Simulation summary

At the r2SCAN level, trigonal Sc₂Ir₃Zn in No. 164 shows a size of the Zn NMR quadrupolar coupling C_Q of 2.73 MHz and a position of the highest-frequency peak in the zinc NQR spectrum of 0.818 MHz.
At the r2SCAN+rVV10 level, monoclinic TiH₂Se₂ in No. 12 shows a size of the H NMR quadrupolar coupling C_Q of 0.223 MHz, a position of the highest-frequency peak in the hydrogen NQR spectrum of 0.167 MHz, an electric field gradient V_zz at Se of -5.35 ×10²¹ V/m² and an electric field gradient asymmetry η at the selenium nucleus of 0.01.
According to r2SCAN, rhombohedral LiSr₃RuO₆ in No. 167 has a size of the Sr NMR quadrupolar coupling C_Q of 35.1 MHz, a position of the highest-frequency peak in the strontium NQR spectrum of 5.45 MHz, an electric field gradient V_zz at Ru of -0.95 ×10²¹ V/m², an electric field gradient asymmetry η at the ruthenium nucleus of 0.00, a size of the Ru NMR quadrupolar coupling C_Q of 10.5 MHz and a position of the highest-frequency peak in the ruthenium NQR spectrum of 3.16 MHz.
At the r2SCAN+rVV10 level, monoclinic BaBiAs in No. 12 shows a size of the Bi NMR quadrupolar coupling C_Q of 488 MHz, a position of the highest-frequency peak in the bismuth NQR spectrum of 77.8 MHz, an electric field gradient V_zz at As of 32.4 ×10²¹ V/m², an electric field gradient asymmetry η at the arsenic nucleus of 0.14, a size of the As NMR quadrupolar coupling C_Q of 244 MHz and a position of the highest-frequency peak in the arsenic NQR spectrum of 122 MHz.
At the r2SCAN level, triclinic Sr₂CuF₈ in No. 2 shows a size of the Cu NMR quadrupolar coupling C_Q of 139 MHz and a position of the highest-frequency peak in the copper NQR spectrum of 69.3 MHz.
At the r2SCAN level, tetragonal Ca₂Ag₃ZnAl₄ in No. 115 shows a size of the Zn NMR quadrupolar coupling C_Q of 3.48 MHz and a position of the highest-frequency peak in the zinc NQR spectrum of 1.04 MHz.
At the r2SCAN+U level, tetragonal Sr₂Pb₂Cu₂RuO₈Cl in No. 123 shows a size of the Ru NMR quadrupolar coupling C_Q of 171 MHz, a position of the highest-frequency peak in the ruthenium NQR spectrum of 51.4 MHz, an electric field gradient V_zz at Cl of 2.72 ×10²¹ V/m², an electric field gradient asymmetry η at the chlorine nucleus of 0.00, a size of the Cl NMR quadrupolar coupling C_Q of 5.37 MHz and a position of the highest-frequency peak in the chlorine NQR spectrum of 2.68 MHz.
According to r2SCAN+U, trigonal SrNbV₂O₈ in No. 164 has a size of the Nb NMR quadrupolar coupling C_Q of 16.2 MHz, a position of the highest-frequency peak in the niobium NQR spectrum of 2.69 MHz, an electric field gradient V_zz at V of -0.29 ×10²¹ V/m², an electric field gradient asymmetry η at the vanadium nucleus of 0.00, a size of the V NMR quadrupolar coupling C_Q of 0.371 MHz and a position of the highest-frequency peak in the vanadium NQR spectrum of 0.079 MHz.
At the r2SCAN level, orthorhombic MgPd₂Si in No. 62 shows a size of the Pd NMR quadrupolar coupling C_Q of 77.6 MHz, a position of the highest-frequency peak in the palladium NQR spectrum of 21.2 MHz, an electric field gradient V_zz at Si of 1.83 ×10²¹ V/m² and an electric field gradient asymmetry η at the silicon nucleus of 0.67.
According to r2SCAN, RbNd2CuS4 in Cmcm has a size of the Cu NMR quadrupolar coupling C_Q of 12.1 MHz and a position of the highest-frequency peak in the copper NQR spectrum of 6.43 MHz.
According to r2SCAN, tetragonal TiMnFe₂ in No. 123 has a size of the Mn NMR quadrupolar coupling C_Q of 7.77 MHz, a position of the highest-frequency peak in the manganese NQR spectrum of 2.33 MHz, an electric field gradient V_zz at Fe of 2.51 ×10²¹ V/m² and an electric field gradient asymmetry η at the iron nucleus of 0.14.
At the r2SCAN+U+rVV10 level, tetragonal Rb₂NiBr₂Cl₄ in No. 139 shows a size of the Ni NMR quadrupolar coupling C_Q of 4.79 MHz, a position of the highest-frequency peak in the nickel NQR spectrum of 2.40 MHz, an electric field gradient V_zz at Br of 57.9 ×10²¹ V/m², an electric field gradient asymmetry η at the bromine nucleus of 0.00, a size of the Br NMR quadrupolar coupling C_Q of 432 MHz and a position of the highest-frequency peak in the bromine NQR spectrum of 216 MHz.
According to r2SCAN+U+rVV10, tetragonal Cs₂TiBr₄ in No. 139 has a size of the Ti NMR quadrupolar coupling C_Q of 22.9 MHz and a position of the highest-frequency peak in the titanium NQR spectrum of 4.66 MHz.
According to r2SCAN, tetragonal Mg₂PdAu₄ in No. 139 has a size of the Pd NMR quadrupolar coupling C_Q of 93.4 MHz and a position of the highest-frequency peak in the palladium NQR spectrum of 28.0 MHz.
At the r2SCAN level, cubic Ba₂ScCmO₆ in No. 225 shows a size of the Sc NMR quadrupolar coupling C_Q of 10.2 MHz, a position of the highest-frequency peak in the scandium NQR spectrum of 2.18 MHz, an electric field gradient V_zz at O of 5.48 ×10²¹ V/m², an electric field gradient asymmetry η at the oxygen nucleus of 0.00, a size of the O NMR quadrupolar coupling C_Q of 3.39 MHz and a position of the highest-frequency peak in the oxygen NQR spectrum of 1.02 MHz.
At the r2SCAN level, MnPd4In3 in P4/mmm shows a size of the Pd NMR quadrupolar coupling C_Q of 10.8 MHz and a position of the highest-frequency peak in the palladium NQR spectrum of 3.00 MHz.